SrPS4 (#2)
functional: DFT-PBEsol
remark: doubtful
mean electron mass: 1.72 m_e

PbGe2Cl6 (#12)
functional: DFT-r2SCAN
mean electron mass: 0.54 m_e

orthorhombic AgCNS (Pnnm), +3% biaxial strain in the (001) plane, other dimensions held
functional: DFT-r2SCAN
mean electron mass: 0.72 m_e

VCu3SSe3 (#160)
functional: DFT-r2SCAN
mean electron mass: 1.66 m_e

C6H7N3O3 (#14)
functional: rVV10
remark: doubtful
mean electron mass: 4.51 m_e

Cs2SnBrCl3I2 (Cm)
functional: EV93
mean electron mass: 0.54 m_e

Cs2H2Te (#15)
functional: DFT-PBEsol
mean electron mass: 0.53 m_e

InAlGa4Sc2O12 (#5), under uniaxial strain of -1% in the [100] direction
functional: DFT-r2SCAN
mean electron mass: 0.36 m_e

Mg4SiGe3P2As6 (P1), -1.5% uniaxial strain along [001]
functional: DFT-PBEsol
mean electron mass: 0.14 m_e

CoHgC4N4Se4 (#82)
functional: HISS
mean electron mass: 4.92 m_e

Cd2Zn2SSe3 (P3m1)
functional: DFT-PBEsol
mean electron mass: 0.09 m_e

rock-salt ZnO, under uniaxial strain of -1% in the [111] direction
functional: DFT-HSE06
mean electron mass: 0.23 m_e
experiment: unstrained ZnO (phase not stated): electron mass = 0.24 m_e (single crystal, bare mass, above LO phonon frequency, Faraday effect)

Al2RuTi (#216), (111)-plane biaxial strain: +1.5%
functional: DFT-PBEsol
mean electron mass: 0.38 m_e

Sr2AgAuO4 (C2/m)
functional: DFT-PBEsol
mean electron mass: 1.32 m_e

rock-salt BaO, under +3% shear between [001] and [110]
functional: DFT (LDA)
remark: doubtful
mean electron mass: 0.46 m_e
experiment: unstrained BaO (phase not stated): electron mass = 0.86 m_e (500 to 700 K, polaron, Hall mobility)

Al2TeO6 (#162), (11-20)-plane biaxial strain: +3%
functional: DFT (LDA)
mean electron mass: 0.29 m_e

C3H5N9 (#2), at a pressure of 1.5 GPa
functional: GAM
mean electron mass: 2.05 m_e

Mg2BaP2O8 (#147), (0001)-plane biaxial strain: -2%
functional: rSCAN
mean electron mass: 0.52 m_e

Ca2OPo (P4/nmm)
functional: DFT-PBEsol
mean electron mass: 0.31 m_e

AuK4I2Cl (#2)
functional: DFT-PBEsol
mean electron mass: 0.61 m_e

Rb2TaSBr5 (I4mm)
functional: DFT-PBEsol
remark: doubtful
mean electron mass: 1.08 m_e

SnLiCl3 (#6)
functional: DFT-PBEsol
mean electron mass: 0.71 m_e

C5H12Cl2N4OZn (#2)
functional: rVV10
remark: doubtful
mean electron mass: 2.92 m_e

Pb4CdS5 (#139), under uniaxial strain of +1% in the [100] direction
functional: DFT-PBEsol
mean electron mass: 0.24 m_e

K2SI3Br3 (#42)
functional: rMS-RPBEl
mean electron mass: 0.32 m_e

C6H18N8O6S2 (P-1)
functional: rVV10
remark: doubtful: the cell isn't fully relaxed
mean electron mass: 2.24 m_e

TlY2RbSe4 (#187), (11-20)-plane biaxial strain: +1%
functional: SG4
remark: doubtful
mean electron mass: 0.65 m_e

SnNa2BrI3 (#107), at a pressure of 1.5 GPa
functional: N12
mean electron mass: 0.14 m_e

Ti2HfPb3O9 (#6)
functional: DFT-r2SCAN
remark: doubtful
mean electron mass: 1.14 m_e

ScCs2I5 (#123), under uniaxial strain of +0.75% in the [001] direction
functional: DFT-r2SCAN
remark: doubtful
mean electron mass: 2.68 m_e

AsS2 (C2/m), -1% uniaxial strain along [010]
functional: HSE06+D3
mean electron mass: 0.57 m_e

CIN (R3m)
functional: DFT (LDA)
remark: doubtful
mean electron mass: 0.78 m_e